DFT results

Formula & Space group & System & Theory & Remark & Surface energy γ [J/m2] \\
\hline
Ba₉In₄ & I4/m & (101) face, 10.8 Å thick film & PBEsol & - & 0.38 \\
Ti₂V₂Mn & I4/mmm & (101) face, 11.8 Å thick film & WC & doubtful: it includes the strain energy of another functional's geometry & 2.59 \\
ScAlGe & I4/mmm & (001) face, 13.7 Å thick film & r²SCAN+rVV10 & doubtful: it includes the strain energy of another functional's geometry & 1.12 \\
RbLaS2 & R-3m & (11-20) surface, 4.3 Å film & r²SCAN+D4 & doubtful: it includes the strain energy of another functional's geometry & 0.59 \\
V₄SnC₂Se & P-6m2 & (11-20) face, 7.7 Å thick film & HISS & doubtful: it includes the strain energy of another functional's geometry & 1.76 \\
MgLa2RhO6 & P21/c & (010) surface, 5.6 Å film & PBEsol & - & 1.37 \\
Y₂Pd₂In & P4/mbm & (100) face, 3.8 Å thick film & optB86b-vdW & doubtful: it includes the strain energy of another functional's geometry & 1.48 \\
PtIn5 & I4/mcm & (100) surface, 3.5 Å film & rev-vdW-DF2 & doubtful: it includes the strain energy of another functional's geometry & 0.69 \\
Ti4Nb4Zn & I4/mmm & (100) surface, 18.7 Å film & LDA & doubtful: it includes the strain energy of another functional's geometry & 2.57 \\
NbMo₃ & Fm-3m & (110) face, 6.7 Å thick film & SevenNet-0 (machine-learned potential) & - & 2.49 \\
ZrPtCuAl & F-43m & (110) face, 4.5 Å thick film & PET-OMAD-S (machine-learned potential) & - & 1.55 \\
Zr₂Ir₆B & Fm-3m & (111) face, 13.9 Å thick film & MACE-MPA-0 (machine-learned potential) & - & 2.36 \\
Sc₂Co₃Al & P6₃/mmc & (10-10) face, 13.0 Å thick film & PBEsol & - & 2.28 \\
TiTaNb2N4 & P4mm & (110) surface, 6.5 Å film & HSE06 & doubtful: it includes the strain energy of another functional's geometry & 1.44 \\
MgZr₃Co₂ & P4/mmm & (110) face, 4.3 Å thick film & PET-OMat-S (machine-learned potential) & - & 1.06 \\
CaLaPdAu & F-43m & (110) face, 5.1 Å thick film & rMS-RPBEl & doubtful: it includes the strain energy of another functional's geometry & 0.62 \\
Sc2Zr2O7 & C2/m & (010) surface, 4.4 Å film & rSCAN & doubtful: it includes the strain energy of another functional's geometry & 1.25 \\
MnAgAl₂ & P4/mmm & (110) face, 3.9 Å thick film & LDA & doubtful: it includes the strain energy of another functional's geometry & 1.86 \\
Ti₃Se & Cmcm & (010) face, 4.7 Å thick film & LDA & doubtful: it includes the strain energy of another functional's geometry & 2.08 \\
NiCu2Al & I4/mmm & (100) surface, 5.3 Å film & vdW-DF2 & doubtful: it includes the strain energy of another functional's geometry & 1.20 \\
HgZn₃Se₄ & P3m1 & (11-20) face, 4.1 Å thick film & r²SCAN+SOC & doubtful: it includes the strain energy of another functional's geometry & 0.24 \\
SrCaPtAl & R3m & (11-20) surface, 6.5 Å film & MACE-MPA-0 (machine-learned potential) & - & 0.63 \\
Zr₆N₅ & C2/m & (110) face, 4.6 Å thick film & PBEsol & - & 2.39 \\
Pd₄Au₃ & Immm & (010) face, 5.9 Å thick film & r2SCAN & - & 1.54 \\